At the PBEsol on r2SCAN+rVV10 geometries level, a freestanding (101)-oriented tetragonal HfO₂ (P42/nmc) thin film with a thickness of 6 cation layers (indexed on a 3.6 × 3.6 × 5.2 Å cell, bare, doped with 1 La for Hf and 1 interstitial H per 45 Å² cell, dopants in the second cation layer) (remark: the same calculation in r2SCAN+rVV10 missed its lab check; the doped film is only metastable; the doped film is only metastable with the dopants in the middle) shows an E_seg vs. slab center (negative favors segregation) of -0.831 eV per La.